GGA-PBEsol gives Mg6ZnO7 (I4/mmm) (+1.6% isotropic strain within the (110) plane) (remark: without LO-TO splitting) a highest-frequency Γ mode without LO–TO splitting of 633 cm-1.